Calculated properties

According to r2SCAN+rVV10, a free-standing (110) slab of monoclinic (P21/c) HfO2 with 8 cation layers (each surface carrying 3 added NH3 per 38 Å²) (remark: not checked against measurements) has a surface energy (mean of both faces, relative to the crystal and free NH3 at 0 K) of 0.35 J/m², an energy relative to the bulk monoclinic (P21/c) phase and free NH3 at 0 K of 104.4 meV per cation and an energy change from the bare film (per NH3 taken up, negative if favorable) of -1.219 eV.
According to PBEsol on r2SCAN+rVV10 geometries, an unsupported 12-cation-layer (001) slab cleaved from ferroelectric o-ZrO2 (Pca21) (spontaneous polarization along c, positive termination gains 1 F⁻ and negative termination has 1 O swapped for F, both per 27 Å²) (remark: not checked against measurements) has a surface energy (mean of both faces, relative to the crystal and free HF and H2O at 0 K) of 0.97 J/m², an energy relative to the bulk monoclinic (P21/c) phase and free HF and H2O at 0 K of 187.1 meV per cation, an energy of the crystal that it was cut from relative to the bulk monoclinic (P21/c) phase of 52.3 meV per cation and a vacuum level at the polarization's positive face minus that at its negative face of -0.66 eV.
At the one-shot HSE06 on r2SCAN+rVV10 orbitals and geometries level, a free-standing (-101) film of 5 cation layers cut from monoclinic (P21/c) Hf0.5Zr0.5O2 (Hf and Zr in alternate planes, bare) (remark: not checked against measurements) shows a surface energy (mean of both faces) of 1.41 J/m² and an energy relative to the bulk monoclinic (P21/c) phase of 616.1 meV per cation.